## strontium metavanadate (SrV2O6) (space group C2/m), under biaxial strain of +2.4% in the (010) plane
HSE06+BSE results
Eb (lowest direct exciton): 1.599 eV
lowest bright exciton energy: 2.708 eV
refractive index at λ = 589 nm from the Bethe–Salpeter equation: 2.268

## Na2Ga2O2SSe (space group Pm), under biaxial strain of -1% in the (001) plane
DFT-LDA results
computed bandgap energy: 2.12 eV

## InGa3PSb3 (space group P3m1), on the lattice of InGa3PAs3
DFT (PBEsol) results
lowest optical phonon frequency at Γ (imaginary shown as negative): -32.94 cm⁻¹

## Ga6AlAs7 (space group I-4m2)
PET-OMat-S (machine-learned potential) results
direction-averaged lattice contribution to the thermal conductivity at 300 K: 22.20 W/mK
phonon thermal conductivity κph in the plane normal to c at 300 K: 25.55 W/mK
Tr(κL)/3 at 300 K with zero isotopic mass variance: 22.52 W/mK

## FrCsPb2F6 (space group Fm-3m), -0.8% biaxial strain in the (111) plane
DFT (PBEsol) results
mean atomic volume: 22.3 Å3/atom

## ZnAlBS4 (space group I-4)
DFT (PBEsol) results
lowest optical phonon frequency at Γ (imaginary shown as negative): 119.6 cm⁻¹
average electronic part of the relative permittivity: 5.773
orientationally averaged refractive index in the long-wavelength limit: 2.403
birefringence Δn (ne − no): 0.007

## Ta2Si (space group I4/mcm), +1.2% uniaxial strain along [100]
DFT-LDA results
mean density of states in a window of roughly ±0.2 eV centred on EF: 0.571 states/eV per atom

## KAl2NbO6 (space group C2/m)
DFT (PBEsol) results
mean atomic volume: 11.7 Å3/atom

## LaHBrI (space group R3m), at 1 GPa
HSE06+D3 results
computed bandgap energy: 4.35 eV

## Sc4Se5S (space group Pm)
DFT-LDA results
remark: doubtful: it includes the strain energy of another functional's geometry
excess enthalpy over a mechanical mixture of P21/m Sc2Se3 and P21/m Sc2S3: -0.492 meV atom⁻¹

## Zn3AsCl2I (space group Pm)
r2SCAN meta-GGA results
E_form: -0.85 eV/atom

## corundum vanadium(III) oxide (space group R-3c), under biaxial strain of -1% in the (10-10) plane
DFT (PBEsol) results
mean density of states in a window of roughly ±0.2 eV centred on EF: 0.324 states/eV per atom
DOS spin polarization near EF: 31.23 %
maximum site-projected spin moment: 0.854 μ_B
strain energy per atom: 2.454 meV atom⁻¹
direction-averaged in-plane stress σip (positive for tension): -4.065 GPa
observed: unstrained V2O3 (R-3c): ordered moment 1.2 μB (for V)

## SrIn2Se4 (space group I422)
WC results
elastic Debye temperature θD: 200.6 K

## KYTe2 (space group P-3m1)
SG4 results
mean atomic volume: 34.8 Å3/atom

## CuAgZnGeS4 (space group I-4)
r2SCAN meta-GGA results
average electron effective mass: 0.16 m_0

## MgZn4Te2Se3 (space group Cm)
PBEsol+D3 results
remark: doubtful: it includes the strain energy of another functional's geometry
E_form: -0.61 eV/atom

## CsLiSnBr4Cl2 (space group C2)
r2SCAN+D3(BJ) results
computed bandgap energy: 2.66 eV

## Ag2TeS (space group Cmc2_1)
HSE06 hybrid DFT results
remark: without LO-TO splitting
highest phonon wavenumber at q = 0 (without LO–TO splitting): 311 cm⁻¹

## FeRh4Ge3 (space group P4/mmm)
DFT (PBEsol) results
lowest optical phonon frequency at Γ (imaginary shown as negative): 44.44 cm⁻¹

## RbReCl6 (space group R-3), (10-10)-plane biaxial strain: +1%, cell clamped out of plane
r2SCAN meta-GGA results
remark: without LO-TO splitting
highest phonon wavenumber at q = 0 (without LO–TO splitting): 371 cm⁻¹

## Ti2PtAl3 (space group R-3m)
PET-OMat-S (machine-learned potential) results
C44: 93.66 GPa
isotropic Poisson ratio (VRH): 0.234
longitudinal wave speed cL in a polycrystal: 6.252 km/s
polycrystalline shear wave velocity: 3.686 km/s
elastic Debye temperature θD: 483.7 K

## CaH2CdO2Cl2 (space group P3m1)
r2SCAN+D4 results
ε(0): 7.4

## CsVI6 (space group C2/m)
r2SCAN meta-GGA results
remark: doubtful: it relaxed to a cell whose proportions differ from the given one's by over 8%; without LO-TO splitting
highest phonon wavenumber at q = 0 (without LO–TO splitting): 223 cm⁻¹

## In3GaAlAs5 (space group R3m)
DFT (PBEsol) results
bulk modulus B: 60 GPa